Calculated properties

* Ba3CeCr2O9 in C2: r²SCAN+U average Bader volume per Ba atom 21.4 Å³, average Bader volume per Ce atom 14.6 Å³, average Bader volume per Cr atom 7.0 Å³, average Bader volume per O atom 12.5 Å³